Calculated properties

compound  space group  case  method  result
LaIn3Bi2  C2/c  (001) surface, 18.4 Å film  r2SCAN+SOC  electron work function 3.92 eV
In7GaP6As2  Pm, monoclinic  In(As)^{×} defect (next to 4 In), 32-atom cell  r²SCAN  mean outward displacement of first-shell atoms from the defect site 0.111 Å; maximum host-atom displacement 0.170 Å
Ru2O5  C2/c, monoclinic  S(O) defect (site 2 of 3), 1 in 20  r²SCAN  a 12.12 Å; b-axis lattice constant 4.719 Å; unit cell dimension c 5.368 Å; average bond length at the dopant site (2 nearest neighbors) 1.897 Å; volumetric strain based on volume per atom 2.741 %
MoSi3C4  Fmm2, orthorhombic  -  r²SCAN  near-Fermi-level density of states (DOS, window half-width ≈ 0.4 eV) 0.133 states/eV per atom; electron spin polarization in an energy window around E_F 84.68 %; maximum local spin moment 1.561 μ_B
CuAsSe2  -  slab model of the (100) surface, about 8 Å thick (on the ordered crystal's own axes), with Sb for the outermost As  GGA-PBEsol  electron affinity (EA) 4.32 eV
BeCd3S4(1 0 0)  I-42m, tetragonal  14.0 Å film  PET-OMAD-S (machine-learned potential)  surface energy σ 1.08 J/m^2
TiV2C2(11-20)  R-3m, rhombohedral  8.8 Å film  r2SCAN+D3(BJ)  surface energy σ 3.97 J/m^2
LuScNi2Ga4  Amm2, orthorhombic  -  HISS  near-Fermi-level density of states (DOS, window half-width ≈ 0.4 eV) 0.293 states/eV per atom; ΔH_mix relative to ScNiGa2 (Cmcm) and LuNiGa2 (Cmcm) 3.940 meV atom⁻¹
Sc3In2GaN6  Pm, monoclinic  Zr(Sc) defect (site 3 of 3), 1 in 12  r²SCAN  a 4.566 Å; b-axis lattice constant 4.540 Å; unit cell dimension c 7.103 Å; average bond length at the dopant site (6 nearest neighbors) 2.242 Å; volumetric strain based on volume per atom 0.530 %
Fe2Ni3Cu  P4/mmm  (110) surface, 7.0 Å film  r²SCAN  near-Fermi-level density of states (DOS, window half-width ≈ 0.2 eV) 0.778 states/eV per atom; electron spin polarization in an energy window around E_F -68.15 %; maximum local spin moment 3.300 μ_B
ScPd5Ag2(1 0 0)  I4/mmm, tetragonal  8.0 Å film  WC  near-Fermi-level density of states (DOS, window half-width ≈ 0.2 eV) 0.515 states/eV per atom
Ga4AlSb5  F222  Ge substituting for Sb (site 3 of 3), 1 in 15  r²SCAN  a 3.150 Å; b-axis lattice constant 7.653 Å; unit cell dimension c 38.39 Å; average bond length at the dopant site (6 nearest neighbors) 2.780 Å; volumetric strain based on volume per atom -1.407 %